Simulation summary

Compound & System & Functional & Remark & IR intensity per cell summed over both in-plane directions [km/mol] \\
\hline
OH-terminated α-cristobalite SiO₂(101) with 4.9 single Si-OH groups per nm² & band of the O-H stretch of weakly hydrogen-bonded OH bonded to Si (the lower in wavenumber of 2 such; one mode per cell) at the reacting site before the step O-H* + Ir(EtCp)(cod) → O-Ir(cod)* + EtCpH (cod = 1,5-cyclooctadiene), simulation cell of 1.6 nm² & DFT (PBEsol) & not checked against measurements; rough, from few k-points & 540 \\